cubic perovskite lanthanum scandium oxide in #221 | SevenNet-0 (machine-learned potential) | ΔH_f -3.38 eV atom⁻¹
MoOS in #129 | PBEsol | V/N 13.7 Å³ per atom
TiSnS2Se2 in #10, (100) biaxial strain, ε = -2% | optB88-vdW | mean density of states in a window of roughly ±0.2 eV centred on E_F 0.248 states/eV per atom | E_strained − E_unstrained 7.166 meV atom⁻¹ | average in-plane stress (tensile positive) -2.364 GPa
ScAlN2 in #8, uniaxial strain ∥ [001]: +3%, transverse dimensions constant | PBEsol | CBM effective mass 1.25 mₑ